Relaxed structures from a DFT study of Zn on Cu's site next to interstitial H in Cu2O (Pn-3m)

They can include metastable forms and reference structures, such as a clean host or a free molecule. Learned potentials proposed many of the starting structures, and made any amorphous part.

A periodic cell (Cu79HO40Zn, charge +1, net moment 1 μB), relaxed in HSE06:
121
Lattice="-8.5633 4.2816 8.5633 8.5633 -8.5633 4.2816 8.5633 4.2816 8.5633" pbc="T T T"
Cu 1.046 -1.115 1.096
O 2.16 -2.149 2.15
Cu 3.212 -1.072 3.225
Cu 1.075 1.077 3.19
O 4.298 -4.255 4.264
O 0.031 -0.006 4.274
O 4.261 0.008 4.303
Cu 5.374 -5.323 5.325
Cu 7.542 -3.196 5.298
Cu 5.352 -1.067 5.345
Cu 7.475 -7.508 5.358
Cu 3.225 -3.202 5.351
Cu 1.088 -1.078 5.355
Cu -1.044 1.052 5.35
Cu 3.186 1.074 5.373
O 6.452 -6.378 6.4
O 2.152 -2.147 6.437
O 6.454 -2.142 6.377
O -2.134 2.104 6.42
O 2.113 2.142 6.445
O 6.37 2.084 6.428
Cu 5.397 -3.224 7.441
Cu 7.522 -5.32 7.479
Cu 1.081 -3.217 7.507
Cu 9.647 -3.19 7.486
Cu -1.063 -1.096 7.506
Cu 3.185 -1.06 7.524
Cu 7.484 -1.071 7.481
Cu -3.202 1.048 7.505
Cu 1.048 1.056 7.502
Cu 5.286 1.055 7.53
Cu 7.432 3.146 7.51
Cu -5.361 3.189 7.511
Cu -1.1 3.228 7.456
Cu 3.19 3.212 7.506
O 4.352 -4.324 8.502
O 8.579 -4.254 8.563
O 0.019 -0.043 8.584
O 4.187 0.042 8.641
O 8.519 -0.003 8.582
O 8.495 4.199 8.601
O 4.269 4.283 8.566
Cu 5.39 -5.388 9.606
Cu 9.629 -5.34 9.641
Cu 3.24 -3.349 9.6
Cu 7.473 -3.191 9.615
Cu 11.779 -3.207 9.627
Cu 1.043 -1.237 9.609
Cu 9.625 -1.058 9.628
Cu 5.296 -1.05 9.638
Cu -1.06 1.058 9.614
Cu -3.203 3.223 9.624
Cu 1.024 3.393 9.589
Cu 7.458 1.075 9.655
Cu 3.125 1.172 9.71
Cu 5.327 3.216 9.65
O 2.143 -2.352 10.711
O 6.371 -2.128 10.679
O 10.724 -2.112 10.683
H 2.085 0.107 10.67
O -2.112 2.151 10.678
O 6.392 2.151 10.731
O 2.132 2.436 10.704
Cu 9.608 -3.153 11.725
Zn 3.104 -1.042 11.679
Cu 1.139 1.177 11.701
Cu 1.032 -3.368 11.79
Cu 5.327 -3.208 11.757
Cu 13.918 -3.218 11.782
Cu -1.039 -1.057 11.76
Cu 7.458 -1.063 11.751
Cu 11.792 -1.047 11.761
Cu -3.189 1.088 11.754
Cu 5.343 1.07 11.803
Cu 9.634 1.069 11.77
Cu -1.052 3.218 11.758
Cu 7.495 3.213 11.785
Cu 3.255 3.388 11.807
Cu -3.229 5.357 11.8
Cu 1.058 5.386 11.771
Cu 5.411 5.404 11.787
O 4.272 -4.272 12.841
O 8.484 -4.191 12.766
O 4.238 -0.056 12.812
O 0.074 0.047 12.766
O 8.539 0.001 12.817
O 0.006 4.29 12.837
O 4.373 4.351 12.906
Cu 3.198 -3.206 13.902
Cu 7.445 -3.161 13.899
Cu 11.768 -3.18 13.896
Cu 5.335 -1.078 13.93
Cu 9.617 -1.053 13.893
Cu 1.076 -1.045 13.874
Cu 3.229 1.07 13.917
Cu 7.487 1.057 13.911
Cu 1.082 3.221 13.9
Cu -1.092 5.328 13.917
Cu 5.395 3.218 13.95
Cu 3.242 5.373 13.959
O 2.126 -2.121 14.946
O 6.4 -2.126 15.02
O 10.686 -2.119 14.964
O 6.429 2.107 15.006
O 2.156 2.151 14.966
O 2.122 6.398 15.013
Cu 3.197 -1.071 16.045
Cu 11.798 -1.079 16.014
Cu 7.491 -1.068 16.08
Cu 5.348 1.045 16.07
Cu 3.221 3.21 16.057
Cu 1.042 5.334 16.077
O 4.27 -0.021 17.13
O 8.576 -0.008 17.142
O 4.293 4.264 17.141
Cu 5.325 -1.102 18.205
Cu 9.624 -1.104 18.208
Cu 7.506 1.062 18.214
Cu 5.366 3.197 18.213
Cu 3.226 5.342 18.205
O 6.441 2.133 19.288

A periodic cell (Cu79HO40Zn), relaxed in HSE06:
121
Lattice="-8.5633 4.2816 8.5633 8.5633 -8.5633 4.2816 8.5633 4.2816 8.5633" pbc="T T T"
Cu 1.04 -1.082 1.067
O 2.111 -2.151 2.131
Cu 3.164 -1.116 3.243
Cu 1.102 1.092 3.212
O 4.252 -4.275 4.319
O 0.01 0.031 4.263
O 4.219 -0.088 4.361
Cu 7.492 -7.491 5.347
Cu -1.063 1.111 5.327
Cu 5.353 -5.341 5.358
Cu 3.168 -3.209 5.385
Cu 7.515 -3.241 5.363
Cu 1.039 -1.059 5.364
Cu 5.34 -1.127 5.403
Cu 3.194 1.059 5.382
O 6.452 -6.395 6.413
O 6.457 -2.17 6.445
O 6.393 2.13 6.395
O -2.149 2.169 6.402
O 2.163 2.194 6.41
O 2.09 -2.14 6.452
Cu 7.514 -5.324 7.49
Cu 1.021 -3.241 7.496
Cu 5.357 -3.229 7.492
Cu 9.66 -3.189 7.478
Cu 3.197 -1.092 7.509
Cu 7.499 -1.072 7.509
Cu -1.02 -0.872 7.531
Cu -3.22 1.108 7.491
Cu 1.129 1.125 7.513
Cu 5.348 1.054 7.483
Cu -5.363 3.213 7.498
Cu -1.032 3.196 7.455
Cu 3.246 3.245 7.485
Cu 7.46 3.194 7.477
O 4.26 -4.3 8.528
O 0.098 4.216 8.508
O 8.575 -4.238 8.555
O 4.305 -0.036 8.561
O 8.536 0.023 8.583
O 0.101 0.078 8.64
O -4.279 4.275 8.563
O 8.53 4.257 8.557
Cu 5.34 -5.342 9.61
Cu 9.648 -5.311 9.619
Cu 3.2 -3.247 9.619
Cu 11.794 -3.177 9.62
Cu 9.63 -1.042 9.631
Cu 3.243 1.028 9.642
Cu -3.228 3.176 9.635
Cu 1.13 3.157 9.623
Cu 5.349 3.22 9.648
Cu 7.51 -3.187 9.652
Cu 1.111 -1.076 9.668
Cu 5.37 -1.088 9.654
Cu -1.042 1.09 9.683
Cu 7.461 1.087 9.657
O 2.143 -2.196 10.715
O 10.717 -2.107 10.683
O -2.165 2.117 10.73
O 2.164 2.079 10.719
O 6.387 2.141 10.742
O 6.444 -2.132 10.751
Cu 9.683 -3.214 11.744
Cu 5.338 5.4 11.734
Cu 1.052 -3.251 11.774
Cu 5.367 -3.229 11.782
Cu 13.935 -3.197 11.758
Cu -1.059 -1.094 11.764
Cu 3.223 -1.144 11.785
Cu 11.768 -1.051 11.783
Cu 7.512 -1.04 11.795
Cu 1.085 1.025 11.793
Cu 5.329 1.038 11.795
Cu -3.234 1.053 11.801
Cu 9.607 1.08 11.783
Cu -1.074 3.169 11.801
Cu 3.195 3.209 11.752
Cu 7.478 3.22 11.794
Cu -3.251 5.158 11.799
Cu 1.038 5.338 11.761
O 12.873 -4.255 12.849
O 4.216 4.357 12.773
O 4.316 -0.111 12.874
O 0.009 -0.043 12.857
O 8.526 0.058 12.879
O 0 4.252 12.854
Cu 7.523 -3.396 13.881
Cu 3.225 -3.225 13.928
Cu 11.766 -3.2 13.9
Cu 1.101 -1.087 13.929
Cu 9.593 -1.049 13.915
Cu 3.238 1.033 13.893
Cu 7.503 1.281 13.925
Cu 1.09 3.195 13.911
Cu 5.33 3.402 13.888
Cu -1.086 5.339 13.9
Cu 3.166 5.389 13.893
Zn 5.551 -0.888 14.118
O 6.389 -2.436 14.956
O 10.659 -2.152 14.957
O 2.201 -2.123 15.007
H 6.473 0.087 15.043
O 2.186 2.131 14.958
O 6.434 2.466 14.998
O 2.115 6.431 15.002
Cu 11.738 -1.083 16.025
Cu 3.242 3.214 16.039
Cu 7.5 -1.287 16.074
Cu 3.239 -1.032 16.083
Cu 5.367 1.277 16.072
Cu 1.047 5.361 16.069
O 8.525 -0.068 17.1
O 4.316 0.064 17.107
O 4.28 4.307 17.124
Cu 9.606 -1.086 18.195
Cu 5.351 -1.047 18.172
Cu 7.484 1.039 18.161
Cu 5.362 3.22 18.173
Cu 3.197 5.356 18.193
O 6.439 2.139 19.232

A periodic cell (Cu79HO40Zn, charge -1, net moment 1 μB), relaxed in HSE06:
121
Lattice="-8.5633 4.2816 8.5633 8.5633 -8.5633 4.2816 8.5633 4.2816 8.5633" pbc="T T T"
Cu 1.076 -1.012 1.007
O 2.16 -2.04 2.106
Cu 3.223 -0.99 3.201
Cu 1.136 1.262 3.497
O 4.254 -4.232 4.224
O 4.332 0.004 4.308
O -0.01 -0.062 4.439
Cu 7.427 -7.449 5.303
Cu 5.261 -5.321 5.331
Cu 5.402 -1.11 5.333
Cu 3.113 1.1 5.267
Cu 7.594 -3.336 5.363
Cu 3.224 -3.198 5.359
Cu -1.098 1.029 5.444
Cu 1.079 -1.116 5.465
O 6.26 -6.406 6.419
O 6.47 -2.227 6.36
O 6.434 2.137 6.351
H 8.768 -6.849 6.485
O 2.194 -2.166 6.497
O -2.168 2.143 6.467
O 2.12 2.099 6.547
Cu 7.522 -1.144 7.438
Cu 7.503 3.22 7.41
Cu 7.43 -5.377 7.504
Cu 5.388 -3.252 7.469
Cu 9.628 -3.281 7.513
Cu 1.084 -3.226 7.539
Cu -1.084 -1.116 7.537
Cu 3.261 -1.06 7.525
Cu -3.246 1.053 7.513
Cu 5.378 1.092 7.451
Cu -5.357 3.222 7.483
Cu -1.084 3.212 7.527
Cu 3.189 3.222 7.544
Cu 1.052 1.03 7.603
O 8.591 -0.062 8.5
O 4.323 0.05 8.55
O 4.289 -4.274 8.566
O 8.544 -4.321 8.606
O -0.028 -0.059 8.638
O 0 4.279 8.591
Cu 7.591 1.115 9.519
Cu 5.421 3.345 9.539
Cu 5.352 -5.351 9.644
Cu 7.5 -3.218 9.646
Cu 11.781 -3.226 9.632
Cu 9.645 -1.106 9.61
Cu 5.398 -1.035 9.612
Cu 3.218 1.081 9.643
Cu -3.209 3.244 9.628
Cu 9.648 -5.417 9.655
Cu 3.25 -3.191 9.654
Cu 1.097 -1.083 9.699
Cu -1.076 1.06 9.676
Cu 1.051 3.189 9.668
O 6.604 2.318 10.519
O 10.702 -2.164 10.705
O 2.223 -2.109 10.75
O 6.454 -2.115 10.695
O 2.101 2.093 10.732
O -2.129 2.187 10.702
Cu 5.549 1.246 11.568
Cu 11.757 -1.053 11.744
Cu 3.376 -0.956 11.671
Cu 9.676 1.14 11.738
Cu 1.112 -3.187 11.777
Cu 5.379 -3.209 11.751
Cu 9.631 -3.222 11.79
Cu 13.933 -3.137 11.775
Cu 7.536 -1.036 11.753
Cu -3.207 1.11 11.751
Cu -1.03 3.197 11.799
Cu 3.189 3.151 11.802
Cu 7.57 3.268 11.777
Cu 1.078 5.324 11.804
Cu 5.262 5.344 11.779
Cu -3.179 5.356 11.766
Cu -0.98 -1.088 11.853
Cu 1.128 0.965 11.861
O 4.521 0.181 12.614
O 4.282 -4.274 12.825
O 12.816 -4.198 12.813
O 8.625 0.044 12.805
O 0.066 4.215 12.893
O 4.267 4.229 12.863
O 0.16 -0.158 12.969
Cu 3.507 -2.819 13.698
Cu 5.476 -0.951 13.781
Cu 3.328 1.021 13.828
Cu 7.492 -3.186 13.918
Cu 11.742 -3.17 13.922
Cu 9.637 -1.045 13.909
Cu 7.522 1.07 13.903
Cu 1.134 3.101 13.939
Cu 5.35 3.161 13.931
Cu -1.035 5.315 13.901
Cu 3.212 5.321 13.918
Cu 1.065 -1.479 14.293
O 3.022 -1.19 14.397
O 6.411 -2.099 14.957
O 10.662 -2.126 15.012
O 2.193 2 14.992
O 6.433 2.101 15.004
O 2.153 6.419 14.969
Cu 7.483 -1.053 16.043
Cu 5.326 1.031 16.042
Cu 3.213 3.133 16.05
Cu 1.094 5.317 16.016
Cu 11.759 -1.062 16.073
Zn 3 -1.385 16.281
O 4.231 -0.039 17.095
O 8.539 0 17.146
O 4.233 4.259 17.13
Cu 5.354 -1.052 18.163
Cu 9.63 -1.073 18.195
Cu 7.493 1.103 18.218
Cu 5.35 3.238 18.208
Cu 3.197 5.393 18.18
O 6.461 2.216 19.288
O 8.542 0.016 21.329

A periodic cell (Cu79HO40Zn, charge +1, net moment 1 μB), relaxed in DD-r2SCAN (12.1% exact exchange):
121
Lattice="-8.4975 4.2487 8.4975 8.4975 -8.4975 4.2487 8.4975 4.2487 8.4975" pbc="T T T"
Cu 1.032 -1.111 1.094
O 2.146 -2.132 2.137
Cu 3.189 -1.061 3.204
Cu 1.067 1.069 3.164
O 4.265 -4.217 4.225
O 0.039 -0.011 4.243
O 4.226 0.013 4.274
Cu 7.487 -3.171 5.247
Cu 7.41 -7.452 5.319
Cu 5.332 -5.277 5.28
Cu 3.204 -3.175 5.31
Cu 1.087 -1.074 5.318
Cu 5.312 -1.056 5.302
Cu -1.03 1.034 5.314
Cu 3.156 1.068 5.337
O 6.401 -6.322 6.35
O 6.411 -2.125 6.317
O 2.14 -2.134 6.394
O -2.12 2.07 6.373
O 2.087 2.125 6.401
O 6.315 2.055 6.379
Cu 7.469 -5.275 7.418
Cu 5.366 -3.199 7.378
Cu 9.579 -3.164 7.423
Cu 7.423 -1.065 7.424
Cu 1.036 1.04 7.45
Cu -1.099 3.195 7.396
Cu 1.078 -3.194 7.458
Cu -1.048 -1.098 7.458
Cu 3.16 -1.047 7.47
Cu -3.179 1.027 7.454
Cu 5.237 1.044 7.477
Cu 7.363 3.11 7.457
Cu -5.326 3.151 7.458
Cu 3.156 3.186 7.457
O 4.334 -4.292 8.433
O 8.518 -4.218 8.494
O 0.028 -0.057 8.53
O 8.44 -0.006 8.527
O 8.416 4.155 8.542
O 4.226 4.253 8.506
O 4.141 0.051 8.583
Cu 5.356 -5.356 9.531
Cu 3.223 -3.338 9.529
Cu 7.413 -3.168 9.533
Cu 1.038 -1.256 9.54
Cu -1.049 1.043 9.541
Cu -3.18 3.195 9.548
Cu 1.009 3.385 9.514
Cu 9.553 -5.299 9.567
Cu 11.688 -3.187 9.553
Cu 9.546 -1.053 9.557
Cu 5.245 -1.039 9.564
Cu 7.388 1.068 9.59
Cu 3.098 1.199 9.631
Cu 5.275 3.193 9.585
O 2.124 -2.363 10.631
O 6.314 -2.119 10.588
O 10.643 -2.097 10.6
H 2.03 0.096 10.55
O -2.092 2.135 10.59
O 2.113 2.449 10.627
O 6.335 2.139 10.659
Cu 9.527 -3.128 11.629
Zn 3.042 -1.01 11.571
Cu 1.117 1.201 11.613
Cu 1.018 -3.365 11.703
Cu 5.282 -3.196 11.661
Cu 13.807 -3.199 11.695
Cu -1.035 -1.052 11.669
Cu 7.391 -1.061 11.651
Cu 11.701 -1.038 11.669
Cu -3.162 1.082 11.657
Cu 5.295 1.057 11.716
Cu 9.557 1.061 11.677
Cu -1.037 3.194 11.662
Cu 7.438 3.188 11.7
Cu 3.236 3.379 11.722
Cu -3.208 5.32 11.711
Cu 1.048 5.358 11.681
Cu 5.379 5.367 11.703
O 4.232 -4.247 12.742
O 8.405 -4.155 12.659
O 4.196 -0.067 12.704
O 0.073 0.049 12.655
O 8.465 -0.002 12.707
O 0.01 4.261 12.735
O 4.358 4.318 12.818
Cu 3.166 -3.188 13.795
Cu 7.376 -3.134 13.786
Cu 11.671 -3.144 13.79
Cu 5.283 -1.075 13.816
Cu 1.063 -1.034 13.758
Cu 9.537 -1.038 13.781
Cu 7.427 1.041 13.802
Cu 3.208 1.055 13.804
Cu 1.078 3.194 13.785
Cu -1.084 5.281 13.81
Cu 5.364 3.185 13.852
Cu 3.225 5.322 13.862
O 2.102 -2.104 14.826
O 2.145 2.133 14.844
O 6.345 -2.105 14.904
O 10.6 -2.086 14.85
O 6.386 2.079 14.902
O 2.101 6.331 14.904
Cu 3.167 -1.067 15.919
Cu 11.714 -1.063 15.888
Cu 3.198 3.178 15.935
Cu 7.434 -1.062 15.957
Cu 5.307 1.026 15.95
Cu 1.025 5.282 15.961
O 4.233 -0.03 17.001
O 8.517 -0.017 17.014
O 4.258 4.22 17.019
Cu 5.278 -1.103 18.067
Cu 9.55 -1.112 18.07
Cu 7.456 1.047 18.077
Cu 5.324 3.161 18.08
Cu 3.201 5.297 18.07
O 6.393 2.104 19.143

A periodic cell (Cu79HO40Zn), relaxed in DD-r2SCAN (12.1% exact exchange):
121
Lattice="-8.4975 4.2487 8.4975 8.4975 -8.4975 4.2487 8.4975 4.2487 8.4975" pbc="T T T"
Cu 1.025 -1.079 1.062
O 2.087 -2.138 2.12
Cu 3.132 -1.11 3.225
Cu 1.098 1.09 3.191
O 0.005 0.044 4.23
O 4.21 -4.241 4.298
O 4.181 -0.091 4.335
Cu 7.436 -7.437 5.303
Cu 5.312 -5.3 5.319
Cu 7.46 -3.223 5.325
Cu 1.021 -1.042 5.327
Cu -1.056 1.122 5.283
Cu 3.167 1.056 5.342
Cu 3.133 -3.181 5.352
Cu 5.299 -1.12 5.366
O 6.338 2.106 6.337
O 6.41 -6.343 6.362
O 6.415 -2.153 6.396
O 2.062 -2.118 6.41
O -2.134 2.169 6.353
O 2.145 2.189 6.357
Cu 7.461 -5.276 7.431
Cu 1.006 -3.227 7.436
Cu 5.317 -3.205 7.429
Cu 9.595 -3.158 7.416
Cu 5.307 1.039 7.423
Cu -3.196 1.118 7.435
Cu -5.323 3.182 7.438
Cu -1.018 3.185 7.395
Cu 3.228 3.227 7.421
Cu 7.396 3.16 7.414
Cu 3.173 -1.088 7.456
Cu 7.443 -1.061 7.457
Cu -1.004 -0.847 7.475
Cu 1.13 1.123 7.458
O 4.221 -4.272 8.445
O 0.111 4.189 8.442
O 8.511 -4.192 8.484
O 4.281 -0.047 8.498
O 8.464 0.03 8.526
O -4.247 4.235 8.494
O 8.456 4.213 8.489
O 0.121 0.078 8.582
Cu 5.295 -5.294 9.528
Cu 9.575 -5.258 9.54
Cu 3.176 -3.233 9.539
Cu 11.716 -3.145 9.536
Cu 1.125 3.125 9.546
Cu 7.46 -3.152 9.582
Cu 1.114 -1.079 9.599
Cu 5.338 -1.084 9.589
Cu 9.556 -1.027 9.56
Cu 3.223 1.005 9.57
Cu -1.028 1.073 9.613
Cu 7.395 1.083 9.594
Cu -3.207 3.14 9.557
Cu 5.308 3.196 9.575
O 2.132 -2.197 10.638
O 10.643 -2.087 10.593
O 2.141 2.043 10.634
O -2.157 2.085 10.645
O 6.406 -2.114 10.682
O 6.326 2.127 10.671
Cu 5.293 5.362 11.631
Cu 1.043 -3.241 11.685
Cu 5.331 -3.214 11.688
Cu 9.618 -3.183 11.65
Cu 13.837 -3.171 11.656
Cu 3.208 -1.158 11.704
Cu -1.047 -1.097 11.67
Cu 7.457 -1.02 11.72
Cu 11.677 -1.041 11.694
Cu -3.218 1.038 11.715
Cu 1.074 0.999 11.706
Cu 5.279 1.02 11.706
Cu 9.524 1.076 11.706
Cu -1.073 3.125 11.71
Cu 3.161 3.173 11.652
Cu 7.412 3.201 11.711
Cu -3.234 5.11 11.704
Cu 1.02 5.282 11.664
O 12.785 -4.218 12.743
O 4.168 4.328 12.653
O 0.007 -0.059 12.765
O 4.292 -0.131 12.782
O 8.448 0.077 12.806
O -0.005 4.2 12.754
Cu 7.463 -3.374 13.77
Cu 3.199 -3.212 13.823
Cu 11.676 -3.179 13.784
Cu 1.1 -1.088 13.827
Cu 9.512 -1.037 13.815
Cu 3.217 1.012 13.778
Cu 7.452 1.323 13.818
Cu 1.086 3.16 13.801
Cu 5.28 3.399 13.771
Cu -1.083 5.287 13.786
Cu 3.13 5.345 13.776
Zn 5.533 -0.846 14.036
O 6.33 -2.424 14.835
O 10.568 -2.15 14.834
O 2.186 2.113 14.837
O 2.198 -2.108 14.899
O 6.38 2.48 14.881
O 2.095 6.375 14.887
H 6.455 0.102 14.959
Cu 11.639 -1.085 15.89
Cu 3.228 3.193 15.91
Cu 1.033 5.319 15.95
Cu 7.456 -1.342 15.963
Cu 3.227 -1.015 15.96
Cu 5.324 1.315 15.957
O 8.45 -0.092 16.952
O 4.304 0.081 16.963
O 4.249 4.285 16.991
Cu 5.315 -1.034 18.025
Cu 7.428 1.017 18.007
Cu 5.326 3.199 18.023
Cu 9.528 -1.087 18.051
Cu 3.169 5.317 18.057
O 6.399 2.12 19.067

A periodic cell (Cu79HO40Zn, charge -1, net moment 1 μB), relaxed in DD-r2SCAN (12.1% exact exchange):
121
Lattice="-8.4975 4.2487 8.4975 8.4975 -8.4975 4.2487 8.4975 4.2487 8.4975" pbc="T T T"
Cu 1.042 -1.009 0.978
O 2.134 -1.998 2.086
Cu 3.195 -0.974 3.188
Cu 1.162 1.219 3.486
O 4.218 -4.187 4.176
O 4.311 -0.001 4.286
O -0.016 -0.063 4.408
Cu 7.325 -7.392 5.233
Cu 3.086 1.083 5.232
Cu 5.213 -5.27 5.279
Cu 7.567 -3.355 5.333
Cu 3.198 -3.17 5.316
Cu 5.376 -1.118 5.285
Cu 1.066 -1.112 5.429
Cu -1.1 1.021 5.405
O 6.434 -2.241 6.291
O 6.362 2.122 6.264
H 8.687 -6.903 6.427
O 6.206 -6.347 6.365
O -2.165 2.133 6.415
O 2.175 -2.155 6.456
O 2.094 2.064 6.513
Cu 7.421 3.195 7.321
Cu 5.342 -3.235 7.4
Cu 7.464 -1.158 7.367
Cu 5.322 1.094 7.373
Cu -5.347 3.23 7.446
Cu 7.333 -5.324 7.464
Cu 9.537 -3.262 7.473
Cu 1.065 -3.208 7.484
Cu -1.088 -1.112 7.481
Cu 3.231 -1.048 7.471
Cu -3.24 1.055 7.453
Cu -1.09 3.192 7.472
Cu 3.146 3.199 7.489
Cu 1.033 1.009 7.567
O 8.514 -0.074 8.424
O 4.241 -4.234 8.495
O 4.283 0.068 8.48
O -0.007 4.244 8.531
O 8.463 -4.309 8.553
O -0.048 -0.069 8.59
Cu 7.528 1.114 9.42
Cu 5.371 3.348 9.437
Cu 11.678 -3.202 9.539
Cu 9.56 -1.108 9.532
Cu 5.348 -1.019 9.53
Cu 9.557 -5.401 9.594
Cu 5.296 -5.301 9.569
Cu 3.215 -3.161 9.583
Cu 7.426 -3.203 9.579
Cu 1.077 -1.078 9.644
Cu -1.09 1.063 9.595
Cu 3.174 1.075 9.572
Cu 1.024 3.153 9.608
Cu -3.222 3.262 9.556
O 6.561 2.333 10.397
O 10.616 -2.153 10.621
O 6.386 -2.099 10.61
O -2.133 2.199 10.597
O 2.206 -2.089 10.685
O 2.059 2.06 10.669
Cu 5.519 1.265 11.445
Cu 11.663 -1.039 11.642
Cu 3.368 -0.927 11.559
Cu -3.196 1.124 11.64
Cu 9.6 1.142 11.638
Cu 1.09 -3.168 11.686
Cu 5.304 -3.164 11.672
Cu 9.552 -3.201 11.701
Cu 13.816 -3.088 11.673
Cu 7.475 -1.03 11.651
Cu 3.141 3.117 11.725
Cu -1.033 3.177 11.7
Cu 7.51 3.248 11.677
Cu -3.165 5.317 11.67
Cu 1.059 5.269 11.721
Cu 5.207 5.312 11.681
Cu -0.952 -1.094 11.779
Cu 1.134 0.916 11.806
O 4.505 0.209 12.493
O 12.695 -4.14 12.696
O 8.56 0.046 12.69
O 4.192 -4.184 12.757
O 0.065 4.159 12.802
O 4.221 4.202 12.758
O 0.203 -0.224 12.913
Cu 3.448 -2.7 13.59
Cu 5.455 -0.921 13.641
Cu 3.313 1.032 13.71
Cu 7.419 -3.159 13.806
Cu 11.629 -3.134 13.81
Cu 9.552 -1.038 13.797
Cu 7.466 1.063 13.784
Cu 1.124 3.054 13.841
Cu 5.296 3.14 13.816
Cu -1.037 5.262 13.782
Cu 3.18 5.288 13.814
Cu 1.049 -1.55 14.245
O 2.951 -1.07 14.274
O 6.336 -2.075 14.825
O 10.557 -2.11 14.904
O 2.174 1.965 14.891
O 6.38 2.086 14.874
O 2.133 6.38 14.863
Cu 7.404 -1.042 15.909
Cu 5.266 1.023 15.893
Cu 3.177 3.108 15.931
Cu 1.079 5.274 15.891
Cu 11.648 -1.051 15.952
Zn 2.948 -1.399 16.148
O 4.169 -0.04 16.926
O 8.454 -0.007 17.013
O 4.181 4.237 16.998
Cu 5.292 -1.038 17.986
Cu 3.16 5.371 18.037
Cu 9.543 -1.068 18.057
Cu 7.424 1.102 18.073
Cu 5.302 3.234 18.067
O 6.415 2.225 19.136
O 8.441 0.013 21.15

A periodic cell (Cu79HO40Zn, charge +1, net moment 1 μB), relaxed in r2SCAN:
121
Lattice="-8.4939 4.2469 8.4939 8.4939 -8.4939 4.2469 8.4939 4.2469 8.4939" pbc="T T T"
Cu 1.027 -1.104 1.093
O 2.143 -2.121 2.138
Cu 3.187 -1.052 3.204
Cu 1.067 1.076 3.154
O 4.255 -4.208 4.222
O 0.051 -0.013 4.233
O 4.223 0.023 4.273
Cu 7.4 -7.447 5.312
Cu 5.323 -5.269 5.275
Cu 3.204 -3.165 5.314
Cu 7.47 -3.167 5.251
Cu 1.098 -1.068 5.316
Cu 5.308 -1.044 5.302
Cu -1.02 1.021 5.31
Cu 3.155 1.074 5.339
O 6.395 -6.315 6.342
O 6.406 -2.11 6.318
O 2.148 -2.122 6.4
O -2.117 2.049 6.369
O 6.313 2.044 6.379
O 2.083 2.128 6.402
Cu 7.472 -5.27 7.403
Cu 5.371 -3.189 7.381
Cu 9.591 -3.162 7.406
Cu 7.421 -1.057 7.428
Cu 1.032 1.038 7.445
Cu -1.101 3.181 7.389
Cu 1.089 -3.181 7.468
Cu -1.038 -1.105 7.458
Cu 3.164 -1.035 7.479
Cu -3.179 1.015 7.456
Cu 5.23 1.044 7.484
Cu -5.322 3.143 7.46
Cu 7.356 3.104 7.456
Cu 3.148 3.187 7.465
O 4.348 -4.289 8.437
O 8.53 -4.217 8.473
O 0.032 -0.063 8.531
O 8.44 -0.002 8.531
O -4.266 4.246 8.496
O 8.407 4.157 8.533
O 4.136 0.061 8.597
Cu 5.364 -5.362 9.531
Cu 3.251 -3.331 9.544
Cu 7.424 -3.173 9.515
Cu 11.691 -3.19 9.549
Cu 1.052 -1.268 9.526
Cu 5.26 -1.039 9.548
Cu -1.052 1.036 9.535
Cu -3.181 3.193 9.548
Cu 1.009 3.391 9.511
Cu 9.556 -5.296 9.555
Cu 9.546 -1.055 9.553
Cu 7.379 1.069 9.59
Cu 3.104 1.23 9.627
Cu 5.26 3.194 9.589
H 1.961 0.091 10.523
O 2.132 -2.368 10.629
O 6.316 -2.14 10.569
O 10.644 -2.101 10.593
O -2.09 2.133 10.586
O 2.105 2.463 10.634
O 6.328 2.142 10.658
Cu 9.523 -3.132 11.617
Cu 7.381 -1.073 11.633
Cu 1.077 1.233 11.623
Cu 1.022 -3.378 11.684
Cu 5.296 -3.223 11.65
Cu 13.795 -3.204 11.689
Cu -1.066 -1.055 11.664
Cu 11.693 -1.037 11.664
Zn 2.861 -0.942 11.666
Cu 5.29 1.039 11.697
Cu -3.164 1.084 11.651
Cu 9.55 1.064 11.668
Cu -1.026 3.186 11.656
Cu 7.439 3.185 11.694
Cu 3.238 3.389 11.718
Cu -3.203 5.322 11.705
Cu 1.05 5.369 11.68
Cu 5.385 5.364 11.7
O 8.399 -4.159 12.644
O 0.039 0.048 12.647
O 4.201 -0.087 12.686
O 8.456 -0.009 12.684
O 0.016 4.261 12.728
O 12.709 -4.233 12.758
O 4.372 4.31 12.817
Cu 1.052 -1.025 13.741
Cu 3.162 -3.182 13.791
Cu 7.371 -3.137 13.771
Cu 11.66 -3.127 13.791
Cu 5.283 -1.091 13.798
Cu 9.53 -1.03 13.77
Cu 3.236 1.046 13.794
Cu 7.426 1.033 13.787
Cu 1.088 3.185 13.766
Cu 5.374 3.172 13.848
Cu -1.079 5.274 13.806
Cu 3.237 5.309 13.861
O 2.096 -2.088 14.812
O 2.164 2.127 14.822
O 6.351 -2.106 14.896
O 10.594 -2.064 14.85
O 6.397 2.068 14.898
O 2.108 6.318 14.899
Cu 3.169 -1.064 15.909
Cu 7.443 -1.064 15.946
Cu 11.716 -1.048 15.885
Cu 5.314 1.017 15.943
Cu 3.201 3.174 15.925
Cu 1.029 5.275 15.958
O 4.239 -0.036 16.995
O 8.528 -0.024 17.004
O 4.248 4.216 17.019
Cu 5.279 -1.112 18.063
Cu 9.555 -1.123 18.062
Cu 7.468 1.045 18.063
Cu 5.316 3.151 18.07
Cu 3.195 5.299 18.067
O 6.385 2.086 19.124
